Simulation summary

Within revTPSS, NiCu$_7$In$_4$ (space group P-3m1, trigonal) (at 4 GPa) is found to have a DOS near E$_F$ (about ±0.4 eV) of 0.259 states/eV per atom.

Within DFT-LDA, Y$_5$AsSe$_3$Te$_3$ (space group P3m1, trigonal) (constrained to the Bi$_5$AsSe$_3$Te$_3$ lattice) is found to have a DOS near E$_F$ (about ±0.4 eV) of 0.567 states/eV per atom.

Within DFT (PBE), FeNiB (space group Amm2, orthorhombic) (under uniaxial strain of +1.5% in the [001] direction, other dimensions fixed) is found to have a DOS near E$_F$ (about ±0.4 eV) of 0.816 states/eV per atom, a spin polarization near the Fermi level of -32.97 %, a maximum local spin moment of 1.944 μ_B, a strain-induced change in total energy of 2.475 meV/atom and a longitudinal stress in uniaxial tension (+) or compression (−) of 5.603 GPa.

Within DFT (PBEsol), MoSnSe$_4$ (space group Imma, orthorhombic) is found to have a DOS near E$_F$ (about ±0.4 eV) of 0.499 states/eV per atom.

AuNiSe$_2$ (space group Amm2, orthorhombic) (at 3 GPa) was studied in DFT (PBEsol), where its DOS near E$_F$ (about ±0.4 eV) equals 0.698 states/eV per atom.

CdO (cadmium(II) oxide) (space group P3$_2$21, trigonal) (constrained to the HgO lattice) was studied in r²SCAN+D3(BJ) (remark: doubtful), where its DOS near E$_F$ (about ±0.4 eV) equals 0.026 states/eV per atom.

Within DFT (PBEsol), RuC$_2$ (space group Pmmn, orthorhombic) is found to have a DOS near E$_F$ (about ±0.4 eV) of 0.605 states/eV per atom.

WV$_3$Se$_7$Te (space group P3m1, trigonal) (constrained to the WMo$_3$Se$_7$Te lattice) was studied in DFT-LDA, where its DOS near E$_F$ (about ±0.4 eV) equals 0.548 states/eV per atom, its spin polarization near the Fermi level equals -11.17 % and its maximum local spin moment equals 0.569 μ_B.

Within DFT (PBE), CoGe$_2$ (cobalt digermanide) (space group Cmce, orthorhombic) (ε$_{biax}$ = +1% in the (001) plane) is found to have a DOS near E$_F$ (about ±0.4 eV) of 0.417 states/eV per atom.

Within DFT (PBE), Ga$_5$SbAs$_6$ (space group Pmm2, orthorhombic) (constrained to the Ga$_5$AlAs$_6$ lattice) is found to have a DOS near E$_F$ (about ±0.4 eV) of 0.221 states/eV per atom.

NiAl$_6$ (space group Cmcm, orthorhombic) was studied in DFT (PBEsol), where its DOS near E$_F$ (about ±0.4 eV) equals 0.426 states/eV per atom.

GeSi$_6$C$_6$Sn (space group R3m, rhombohedral) (uniaxially strained by +2% along [11-20]) was studied in DFT-LDA, where its DOS near E$_F$ (about ±0.4 eV) equals 0.118 states/eV per atom.